Calculated properties

compound, case, theory, remark, lower-bound value of the transition structure's imaginary frequency [cm⁻¹]
dehydroxylated α-quartz SiO2(0001) with siloxane bridges, "etch step (*O)2SiF2 + HF(g) + NH3(g) → (*O)SiF3 + *OH + NH3(g) (HF breaking the Si-O back bond, with NH3 as the proton's relay; once the site has reacted with 2 HF), 1.44 nm² supercell", r2SCAN+rVV10, the saddle covers only a later part of the step; so low a frequency is only rough, 105
"(SH + H)/Ge(100)-(2×1) (one pair on each dimer, every SH on the same side of the row)", "etch step (*Ge)2(*GeH)Ge(SH) + HCl(g) → (*Ge)2(*GeH)GeCl + H2S(g) (HCl replacing SH), Ge centre, initial d(Ge–S) = 2.27 Å, d(Ge–Ge) = 2.45, 2.46, 2.51 Å, breaking the bond initially 2.27 Å long, 1.28 nm² cell", r2SCAN+rVV10, so low a frequency is only rough, 41